Crystal & Space group & System & Method & Remark & Result \\
\hline
hafnium nitride & Fm-3m, cubic & - & RPBE on rescaled r²SCAN geometries & not checked against measurements & bulk ballistic conductance per area at 300 K (along [1-21]) 1.13 ×10¹⁵ S/m² \\
amorphous In-Ga-Zn oxide (In:Ga:Zn = 3:1:1) & - & O atom (bonded to 1 In, 1 Ga and 1 Zn at 1.84 to 2.12 Å), defect-free, quenched sample 6 & LAK on r²SCAN geometries & such values missed their lab check; a learned potential made the glass & quadrupole coupling C_Q of ¹⁷O 4.36 MHz \\
gas-phase ligand exchange between SiBr4 and Al(C2H5)3 to form SiBr3CH2CH3 and Al(C2H5)2Br & - & - & CCSD(T)//ωB97X-D3(BJ) & not checked against measurements & reaction enthalpy at 298 K -127.2 kJ/mol \\
the gas-phase dissociative ionization e⁻ + GeCl3(SMe) → GeCl2(SMe) + Cl⁺ + 2 e⁻ & - & - & CCSD(T)//ωB97X-D3(BJ) & not checked against measurements & thermochemical threshold energy at 0 K 16.74 eV \\